DFT results

* bare Ru(0001) slab, RuO4 adsorbed on a full inhibitor layer of C6H6 (bound by C6H6 → C6H6*; 2.5 per nm²), less one molecule per cell,, surface cell area 1.57 nm², p = 10 Pa: transition-state theory on optB88-vdW//r²SCAN+rVV10 (remark: not checked against measurements; with estimated vibrations) log10(θ) at adsorption-desorption equilibrium for the intact molecule, 250 °C, reactions ignored 0.0
* amorphous InGaZnO4 with 3.4 S-for-O substitutions per nm² on its originally clean surface, 1.16 nm² surface cell: HSE06//r²SCAN+rVV10 (remark: one patch of a glass that a learned potential made) shift of the vacuum level from the unmodified surface, relative to the potential deep in the slab 0.15 eV
* amorphous In-Zn-O with In:Zn = 1:1, Zn atom (bonded to 4 O at 1.89 to 2.04 Å) (the higher in coupling of 2 such), defect-free, melt-quenched sample 1: r²SCAN with semicore states (remark: such values missed their lab check; a learned potential made the glass) ⁶⁷Zn quadrupole coupling constant (C_Q) -23.0 MHz
* diamond cubic Si, Ca interstitial defect, lowest-energy configuration for each charge state: DD-r²SCAN Ω_rel for q = +2 with EF at the valence-band maximum 24.3 Å³, defect relaxation volume in charge state +2 at EF = E_CBM 18.9 Å³, rate of change of the formation energy with equibiaxial tensile strain in (001), charge +2, Fermi level at the top of the valence band -190 meV/%, rate of change of formation energy with axial tensile strain, stress applied along [110] only, charge +2, electron chemical potential at the valence band maximum -89 meV/%
* [In(C2H4NO2)(H2O)4]²⁺ in aqueous solution, octahedral, singlet, ligand bound by 1 O on N and 1 carbonyl O, protonated at amide N; ligand, in any protonation state: acetohydroxamate: B3LYP-D4/C-PCM with no outer waters highest harmonic frequency 3797 cm-1
* the gas-phase abstraction Ir(MeCp)(cod) + OH → Ir(cyclo[CH2CH2CHCHCH2CHCHCH])(MeCp) + H2O, cod: 1,5-cyclooctadiene: PW6B95-D3(BJ)//ωB97X-D3(BJ) (remark: the same calculation in ωB97M-V missed its lab check on transition metals' reaction enthalpies) reaction enthalpy ΔHr (298 K) -111.3 kJ mol⁻¹
* amorphous indium gallium zinc oxide with an atomic ratio of In:Ga:Zn = 4:2:3, O atom (bonded to 2 In and 2 Zn; 3.15 Å from the defect) at interstitial H (charge -1; as H on metal; nearest metals Zn at 1.6 Å, In at 1.9 Å, In at 2.4 Å, In at 3.1 Å and In at 3.2 Å): r2SCAN (remark: such values missed their lab check; a learned potential made the glass; usually not the lowest form at this charge; includes a lasting rearrangement of the glass) ¹⁷O quadrupolar coupling constant C_Q 2.43 MHz, electric-field-gradient (EFG) asymmetry η 0.54
* the gas-phase dissociative electron attachment e⁻ + Ir(CO)3 → Ir(CO)2⁻ + CO: r²SCAN-D4//ωB97X-D3(BJ) (remark: not checked against measurements) thermodynamic energy threshold E_thr at 0 K -0.44 eV
* the first transition state in the aqueous cleavage of the Al-O bond of Al(OH)2(H2O)-OAl(OH)2(H2O) (a cluster model of Al2O3) by oxalic acid, 3 further explicit waters, etchant at 1 mol/L, a path on which the metal first binds the new group; at this point: Al-O forms and 2 H transfers: ωB97M-V/SMD//B3LYP-D4 WBI(Al–O_leaving) 0.40, IAO-derived charge of the aluminum center 1.53 e, intrinsic atomic orbital (IAO) charge of the departing oxygen -0.88 e, Wiberg bond index of the forming Al–O bond 0.27
* clean Ru(0001) compared with amorphous SiO2 with an OH density of 4.1 nm⁻², initial uptake of bis(diethylamino)silane with no inhibitor, precursor pressure at the surface 10 Pa: transition-state theory on rev-vdW-DF2//r²SCAN+rVV10 (no better than guessing on published processes) (remark: this method missed its lab check on sticking probabilities; first steps on ideal surfaces, not a film's selectivity; one patch of a glass that a learned potential made; the reference surface relaxed to a lower form; the slab has a lower form; this approach missed its lab check on selectivity; uptake on Ru(0001) may be too high) log10 of the ratio of the uptake rate on Ru(0001) to that on SiO2 at 150 °C 0.4, log10 of the ratio of the uptake rate on Ru(0001) to that on SiO2 at 250 °C 1.7, log10 of the ratio of the uptake rate on Ru(0001) to that on SiO2 at 350 °C 2.7
* an isolated pair of neutral Mg and Fe atoms, lowest electronic state found, spin-unrestricted: scalar-relativistic CCSD(T) (remark: unlike r2SCAN's) Nα − Nβ at R = 1 Å 0.00, Nα − Nβ at R = 1.4 Å 4
* MoS2 monolayer after replacement of 11.5 S/nm² with 2 O per S, 1.40 nm² surface cell: r²SCAN+rVV10 (remark: a rebuilt layer, which a real surface needn't reach) shift of the vacuum level from the unmodified surface, relative to the potential deep in the slab 0.56 eV
* amorphous indium gallium zinc oxide with an atomic ratio of In:Ga:Zn = 5:1:6, Zn atom (bonded to 5 O at 1.98 to 2.43 Å), defect-free, melt-quenched sample 2: r2SCAN (remark: such values missed their lab check; a learned potential made the glass) ⁶⁷Zn quadrupole coupling constant (C_Q) -15.8 MHz, electric-field-gradient (EFG) asymmetry η 0.58
* gas-phase reaction Rh(iPr-amd)(C2H4)2 → Rh(C2H4)2 + iPr-amd, iPr-amd: N,N'-diisopropylacetamidinato: PBE0-D3(BJ) (remark: not checked against measurements) bond dissociation enthalpy, ΔH_298 300.4 kJ mol⁻¹, entropy of reaction, ΔS_rxn (T = 298 K, P = 1 bar) 221 J/(mol K)
* TiN in Fm-3m, step edge parallel to [010] between (100) terraces, obtained from the unreconstructed stepped (301) surface with single-layer steps and 6.3 Å terraces: PBEsol (remark: the same calculation in r2SCAN+rVV10 missed its lab check) step formation energy E_step per unit cell along the step 1076 meV, step energy per unit length 255.5 meV/Å
* Bi3Se4 in R-3m, at the r2SCAN equilibrium geometry: LAK + Boltzmann transport with a constant relaxation time (remark: the same calculation in r2SCAN missed its lab check on Hall coefficients for a constant mean free path; without dispersion, so weakly bound layers or chains may lie too far apart; so anisotropic that a polycrystal's value can lie far from the mean) weak-field ordinary Hall coefficient at 295 K with the magnetic field along the a axis -17.8 ×10⁻¹⁰ m³/C, normal Hall coefficient at 295 K in a weak magnetic field parallel to c (negative for n-type conduction) 10.4 ×10⁻¹⁰ m³/C, orientationally averaged weak-field ordinary Hall coefficient at 295 K -8.38 ×10⁻¹⁰ m³/C